Calculated properties

* Al2MgTe4 (C2): DFT-PBEsol V/N 31.8 Å^3/atom
* Ir2RhPt (P4/mmm), neutral Rh-on-Ir antisite, 32-atom cell: DFT-PBEsol electronic DOS in a window of about ±0.4 eV centered on the Fermi energy 1.296 states/eV per atom
* vanadium monoboride(001) (Pnma), 4.3 Å film: DFT-r2SCAN specific surface energy 4.19 J/m2
* Cu3Pt2 (Pm), Cu_{Pt}^0 defect (site 1 of 4), 30-atom cell, Cu-rich: SevenNet-0 (machine-learned potential) energy of formation 0.00 eV
* GaPt2Fe (I4/mmm), Ga_{Pt}^0 defect, 32-atom cell, from the pure elements: r2SCAN+rVV10 energy of formation 1.29 eV
* β-Ga2O3 (C2/m): DFT-HSE06 computed max. energy gap near EF 4.201 eV, computed ε(lowest unoccupied) − ε(highest occupied) 4.201 eV [lab value: band gap = 4.9 eV (bulk)]
* Zn6Zr2Sc(10-10) (P6/mmm), 19.2 Å film: DFT-HSE06 electronic DOS in a window of about ±0.2 eV centered on the Fermi energy 0.658 states/eV per atom
* V3Te2 (Fmmm): LDA (VWN) electronic DOS in a window of about ±0.4 eV centered on the Fermi energy 0.741 states/eV per atom